First-principles data

crystal, case, method, remark, "log10 of the probability of reaction per impinging gas molecule at 300 °C, provided the layer does not block it"
the reaction SiH(CH3)3* → SiH(CH3)2* + CH3* on Mo(110) precovered with 5.3 Br per nm², 1.12 nm² cell, harmonic transition-state theory on rev-vdW-DF2, "this method missed its lab check on clean surfaces' barriers; the layer rearranges into a higher form than its reference, and a lower one may exist; any barrier to entering the layer is left out; only an estimate, as no saddle converged; may be too fast, as any rise to the separated fragments isn't counted", -7.2